Computed values

| crystal | system | functional | remark | energy of adsorption of the unreacted species (exothermic taken as negative) [eV] | reaction energy after byproduct desorption, relative to the separated reactants [eV] | energy change on going from infinitely separated reactants to surface-bound products, before any desorb [eV] | ΔE_des (gaseous product) [eV] |
|---|---|---|---|---|---|---|---|
| β-Si3N4(0001) surface with 6.0 NH2/nm² and 6.0 NH/nm² | reaction N-SiF3* + NH3 → N-SiF2(NH2)* + HF (co-reactant's ligand exchange; following N-H* + SiF4 → N-SiF3* + HF; the grafted Si is bonded to one NH of the surface), A_cell = 1.50 nm² | HSE06-D3(BJ)//r2SCAN+rVV10 with a ωB97M-V cluster correction | not checked against measurements | -0.51 | 0.85 | 0.16 | 0.69 |